PBEsol ΔSCF on r2SCAN+rVV10 geometries gives a Cl atom (bonded to 3 Co of the surface) of reacted HCl (split into Cl (on Co) and H (on Co)) on bare Co(0001) (coverage 1.19 per nm²) (remark: other products may be lower) a core-level Cl 2p3/2 binding energy (from the Fermi level, calibrated to one measured line) of 198.74 eV. PBEsol ΔSCF on r2SCAN+rVV10 geometries predicts that a Cl atom (bonded to 3 Ru of the surface) of the adsorbed product of the step TaCl5 → TaCl4* + Cl* on bare Ru(0001) surface (coverage 0.99 per nm²) (remark: its lab check passed, but had no case like this; the product may have lower forms) has a core-level Cl 2p3/2 binding energy (from the Fermi level, calibrated to one measured line) of 198.97 eV. r2SCAN ΔSCF on r2SCAN+rVV10 geometries gives a Cl atom (bonded to Ga; accepting an H bond from O; one of 3 alike) of intact adsorbed GaCl3 on a-Al₂O₃ with OH coverage of 7.2 nm⁻² (coverage 0.90 per nm²) (remark: its lab check passed, but had no case like this; one small patch, and a learned potential made the glass; the surface is metastable, as it has a lower form; a bond of the surface opens) a core-level Cl 2p3/2 binding energy (from the vacuum level of the adsorbate-free surface, calibrated to one measured line) of 204.25 eV. HSE06 ΔSCF on r2SCAN+rVV10 geometries gives a Cl atom (bonded to W; one of 4 alike) of gaseous tetrachlorooxotungsten (WOCl4) (isolated molecule) (remark: its lab check passed, but lacked some of these elements) a core-level Cl 2p3/2 binding energy (from the vacuum level, calibrated to one measured line) of 206.05 eV and a core-level Cl 2p3/2 binding-energy shift (relative to Cl bonded to H in gaseous HCl) of -1.34 eV. PBEsol ΔSCF on r2SCAN+rVV10 geometries gives a Cl atom (bonded to W, and to Al and 2 Ru of the surface) of intact adsorbed WCl6 on bare RuAl(110) (coverage 1.00 per nm²) (remark: its lab check passed, but had no case like this; at best metastable, as a reacted form is lower) a core-level Cl 2p3/2 binding energy (from the Fermi level, calibrated to one measured line) of 199.51 eV. r2SCAN ΔSCF on r2SCAN+rVV10 geometries predicts that a Cl atom (bonded to Ti of the surface; one of 2 alike) of reacted Cl2 (split into 2 × Cl (on Ti)) on clean TiN(100) (coverage 0.86 per nm²) (remark: its lab check passed, but had no case like this; other products may be lower) has a core-level Cl 2p3/2 binding energy (from the Fermi level, calibrated to one measured line) of 198.00 eV. PBEsol ΔSCF on r2SCAN+rVV10 geometries predicts that a Cl atom (bonded to Zr, and to Si of the surface; one of 2 alike) of intact adsorbed ZrCl4 on bare CoSi2(111), ending in a Si-Co-Si trilayer (coverage 0.91 per nm²) (remark: its lab check passed, but had no case like this; at best metastable, as a reacted form is lower) has a core-level Cl 2p3/2 binding energy (from the Fermi level, calibrated to one measured line) of 198.82 eV. HSE06 ΔSCF on r2SCAN+rVV10 geometries gives a Cl atom (bonded to Si of the surface) of reacted SiH2Cl2 (split into ClH2Si (on N and Si) and Cl (on Si)) on clean β-Si₃N₄(0001) surface (coverage 0.67 per nm²) (remark: its lab check passed, but had no case like this; the surface is metastable, as it has a lower form; other products may be lower) a core-level Cl 2p3/2 binding energy (from the vacuum level of the adsorbate-free surface, calibrated to one measured line) of 205.12 eV. r2SCAN ΔSCF on r2SCAN+rVV10 geometries predicts that a Cl atom (in Cl2HSi; bonded to Si, and to Zn of the surface) of reacted SiHCl3 (split into Cl2HSi (on O and Zn) and Cl (on Ga)) on bare a-InGaZnO₄ surface (coverage 0.86 per nm²) (remark: its lab check passed, but had no case like this; one small patch, and a learned potential made the glass; other products may be lower) has a core-level Cl 2p3/2 binding energy (from the vacuum level of the adsorbate-free surface, calibrated to one measured line) of 206.32 eV. PBEsol ΔSCF on r2SCAN+rVV10 geometries predicts that a Cl atom (in CH3Cl2Si; bonded to Si, and to Rh of the surface; one of 2 alike) of reacted SiMeCl3 (split into CH3Cl2Si (on Rh) and Cl (on Rh)) on bare Rh(111) surface (coverage 1.01 per nm²) (remark: its lab check passed, but had no case like this; other products may be lower) has a core-level Cl 2p3/2 binding energy (from the Fermi level, calibrated to one measured line) of 199.05 eV. RPBE ΔSCF on r2SCAN+rVV10 geometries predicts that a Cl atom (in BCl2; bonded to B) of the adsorbed product of the step BCl3 → BCl2* + Cl* on bare Ir(111) surface (coverage 0.98 per nm²) (remark: its lab check passed, but had no case like this; the product may have lower forms) has a core-level Cl 2p3/2 binding energy (from the Fermi level, calibrated to one measured line) of 198.41 eV. PBEsol ΔSCF on r2SCAN+rVV10 geometries gives a Cl atom (in Cl2Hf; bonded to Hf) of the adsorbed product of the step O-H* + O-HfCl3* → (O)2HfCl2* + HCl (earlier: HfCl4 binds at O-H and loses Cl as HCl) on hydroxylated monoclinic HfO₂(1̄11) surface (2.3 terminal OH/nm², 2.3 bridging OH/nm²) (coverage 0.76 per nm²) (remark: its lab check passed, but had no case like this; the product may have lower forms) a core-level Cl 2p3/2 binding energy (from the vacuum level of the adsorbate-free surface, calibrated to one measured line) of 204.22 eV. HSE06 ΔSCF on r2SCAN+rVV10 geometries predicts that a Cl atom (in Cl3Hf; bonded to Hf, and to Zr of the surface; accepting an H bond from O) of the adsorbed product of the step O-H* + HfCl4 → O-HfCl3* + HCl on hydroxylated monoclinic ZrO2(-111), with 4.5 bridging OH per nm² (coverage 0.75 per nm²) (remark: its lab check passed, but had no case like this; the product may have lower forms) has a core-level Cl 2p3/2 binding energy (from the vacuum level of the adsorbate-free surface, calibrated to one measured line) of 203.48 eV. r2SCAN ΔSCF on r2SCAN+rVV10 geometries predicts that a Cl atom (bonded to 3 Cu of the surface) of adsorbed atomic Cl on bare Cu(111) surface (coverage 1.14 per nm²) has a core-level Cl 2p3/2 binding energy (from the Fermi level, calibrated to one measured line) of 198.34 eV. r2SCAN ΔSCF on r2SCAN+rVV10 geometries gives a Cl atom (in Cl3HfMgO; bonded to Hf) of the adsorbed product of the step Mg-O-H* + HfCl4 → Mg-O-HfCl3* + HCl (earlier: MgCp2 binds at O-H and loses Cp as CpH, then H2O replaces the grafted group's Cp with OH, releasing CpH) on (101) surface of α-cristobalite SiO₂ with a single-silanol density of 4.9 nm⁻² (coverage 0.61 per nm²) (remark: its lab check passed, but had no case like this; the product may have lower forms) a core-level Cl 2p3/2 binding energy (from the vacuum level of the adsorbate-free surface, calibrated to one measured line) of 204.87 eV. PBEsol ΔSCF on r2SCAN+rVV10 geometries predicts that a Cl atom (in Cl2HSi; bonded to Si, and to W of the surface) of reacted SiHCl3 (split into Cl2HSi (on W) and Cl (on W)) on bare W(110) (coverage 0.88 per nm²) (remark: its lab check passed, but had no case like this; other products may be lower) has a core-level Cl 2p3/2 binding energy (from the Fermi level, calibrated to one measured line) of 198.77 eV.